[r2SCAN+rVV10] C6H12CaO12S2 (P-1): shear elastic modulus = 8.6 GPa, modulus of elasticity in tension = 22.9 GPa, Poisson's ratio = 0.34, mass per unit volume = 1.86 g/cc, bulk modulus B = 19.7 GPa, universal anisotropic index = 8.0
[DFT-r2SCAN] AuMgY (P-62m, hexagonal): N(EF) with SOC = 0.67 per eV per atom
[DFT-r2SCAN] Al4Ir5Ta (P4/mmm, tetragonal): optical reflectivity R at 450 nm = 41 %, optical reflectivity R at 550 nm = 45 %, optical reflectivity R at 633 nm = 52 %, optical reflectivity R at 650 nm = 52 %
[r2SCAN+rVV10 shifted to the HSE06 gap] Bi2LaK3S6 (C2/m, monoclinic): n(589 nm, E ⊥ ab) = 2.54, refractive index at 589 nm for light polarized along b = 2.81, refractive index along the a axis at 589 nm = 2.81
[DFT-r2SCAN] Sn9Mg2Sr3 (Immm, orthorhombic): interband imaginary permittivity ε″ at 0.5 eV = 85, interband imaginary permittivity ε″ at 0.75 eV = 53, interband imaginary permittivity ε″ at 1 eV = 41, interband imaginary permittivity ε″ at 1.25 eV = 39, interband imaginary permittivity ε″ at 1.5 eV = 28, interband imaginary permittivity ε″ at 2 eV = 21
[r2SCAN+U] WHfScO6 (P4_2nm, tetragonal): conduction-band effective mass = 2.90 m_0
[DFT-r2SCAN] Hf2CTe (P6_3/mmc, hexagonal): EF-referenced center of mass of the occupied Te 5p partial DOS = -4.48 eV
[DFT-r2SCAN] YPd4Ge (Pmma): average net Bader charge per Y atom = 1.80 e, average net Bader charge per Pd atom = -0.53 e, average net Bader charge per Ge atom = 0.30 e